| crystal | space group | system | theory | magnetization M [Bohr magnetons per atom] |
|---|---|---|---|---|
| Ruddlesden–Popper Sr3V2O7 | - | at 4.5 GPa | HSE | 0.17 |
| BaIrSiO6 | P312 | - | TM | 0.29 |
| K2MoF6 | P-3m1 | - | BLYP | 0.22 |
| Ti2Cu3Al | Cmmm | - | BEEF-vdW | 0.25 |